gas-phase dissociative electron attachment e⁻ + ZnCl(OMe) → Zn(OMe)⁻ + Cl by PBE0-D3(BJ)//ωB97X-D3(BJ) (remark: not checked against measurements) -> thermochemical threshold energy at 0 K 2.79 eV
gas-phase dissociative ionization e⁻ + AlCl2(OPh) → AlCl2 + OPh⁺ + 2 e⁻ by r2SCAN-D4//ωB97X-D3(BJ) (remark: not checked against measurements) -> thermochemical threshold energy at 0 K 12.60 eV
gas-phase electron-impact dissociative ionization SeOF2 + e⁻ → O⁺ + SeF2 + 2e⁻ by PBE0-D3(BJ)//ωB97X-D3(BJ) (remark: not checked against measurements) -> thermochemical threshold energy at 0 K 18.30 eV
gas-phase dissociative electron attachment e⁻ + MgCpH → MgH + Cp⁻ by B2GP-PLYP-D3(BJ)//ωB97X-D3(BJ) (remark: not checked against measurements) -> thermochemical threshold energy at 0 K 1.86 eV